First-principles data

formula, theory, remark, log₁₀ of the forward rate constant kf (s⁻¹) at 200 °C, log₁₀ of the forward rate constant kf (s⁻¹) at 300 °C, log₁₀ of the forward rate constant kf (s⁻¹) at 400 °C, "log10 of the reverse rate constant in s⁻¹ at 300 °C, per site at unit coverages"
the reaction CH3CH2CH2* → CH3CHCH2* + H* on Mo/Si-terminated tetragonal MoSi2(110), harmonic transition-state theory on rev-vdW-DF2, this method missed its lab check on barriers, 4.7, 6.4, 7.5, 4.3